LiZnPS4 (I-4) by derived from HSE06, and from the study of self-trapping (r2SCAN+rVV10, with the carrier's self-interaction removed), with any spin-orbit correction -> calculated conduction band minimum relative to the small hole polaron level, with any spin-orbit correction to Eg 3.08 eV
Ti8GaC4 (I4/m), interstitial Cl by DFT-r2SCAN -> interstitial chlorine binding energy 0.32 eV, relaxation volume Ω_rel of an interstitial chlorine atom 18.0 Å3, change in total magnetization of the cell upon insertion of one Cl atom 0.00 μ_B
GaSc3N (Pm-3m), point defect He_i by DFT-r2SCAN -> interstitial helium binding energy -2.70 eV, relaxation volume Ω_rel of an interstitial helium atom 6.0 Å3, change in total magnetization of the cell upon insertion of one He atom 0.00 μ_B
BiRbO2 (C2/c) by DFT-r2SCAN -> B0 28 GPa
Pb26Hg(100) (Fm-3m) by DFT-r2SCAN -> surface energy γ 0.31 J/m2
AlB2-type ScB2 (P6/mmm) by DFT-r2SCAN -> E_form -0.90 eV/atom; vs experimental value: formation enthalpy -307 kJ/mol, or -1.061 eV/atom (AlB2 type, solution calorimetry)
Al4IrPrSi2(102) (P4/mmm) by RPBE -> C adsorption energy (RPBE) 3.175 eV, ΔE_ads(CH3) at the RPBE level 0.24 eV, difference in adsorption energy (C minus CH3) calculated with the RPBE functional 2.93 eV
AgHg2GaTe4 (I-42m) by DFT-HSE06 -> average volume per atom 33.1 A^3/atom
X1-La2SiO5 by an optimally tuned hybrid (PBE-based, with a spin-orbit correction) -> calculated direct–fundamental bandgap difference (optimally tuned hybrid functional) 0.07 eV
ScFe4Al8 (I4/mmm) by DFT-r2SCAN -> E_form -0.37 eV/atom
Ba2Ca(BO3)2 (C2/m) by PBEsol ΔSCF -> ΔE_Stokes(Ce³⁺) 0.44 eV
Pm16CrSe7O48 (P-1) by DFT-r2SCAN (remark: 4f moments left out) -> net magnetic moment μ 0.00 Bohr magnetons per atom
Ho2C2Se (C2/c), (101) surface by DFT-r2SCAN -> WF 2.86 eV
V2Ti3Si3 (P6_3/mcm) by DFT-r2SCAN -> mass per unit volume 4.79 g cm⁻³, energy above the lowest-energy combination of other phases -33 meV/atom, density of states at the Fermi energy 0.44 per eV per atom
PbZr2C(0001) (P6_3/mmc) by the study of adsorption in HSE06 (starting from r2SCAN's structures) -> E_ads(H) from HSE06 -1.582 eV
tetragonal VLaO4 (I4_1/amd) by DFT-r2SCAN -> mass per unit volume 4.62 g cm⁻³, energy above the lowest-energy combination of other phases -172 meV/atom, E_coh per atom 6.61 eV/atom
Ga3Ho (P6_3/mmc) by DFT-r2SCAN -> B0 79 GPa
IrMoTa2 (Fm-3m), dilute Cu impurity by DFT-r2SCAN -> Cu solution energy E_sol -0.06 eV, solution energy of Cu at the solubility limit -0.06 eV, volume change per Cu solute atom -5.2 Å3, ΔH_sol(saturation) − ΔH_sol(elemental reference) 0.00 eV
VSi7As8S8 (P1) by DFT-HSE06 -> calculated VBM–CBM gap 1.38 eV
Sr4Ru4O11 (Pm), neutral O vacancy by DFT-r2SCAN -> net magnetic moment of the vacancy supercell relative to the pristine supercell -0.08 μ_B
MnCd7Ag16Si8O32 (P1) by DFT-r2SCAN -> average volume per atom 13.3 A^3/atom
D022 NbAl3 (I4/mmm), (110) surface by DFT-r2SCAN -> surface energy γ 2.06 J/m2
Ga4CoSm (Cmcm) by DFT-r2SCAN -> E_form -0.49 eV/atom
CrLaSb3 (Pbcm) by r2SCAN+rVV10 -> average volume per atom 25.9 A^3/atom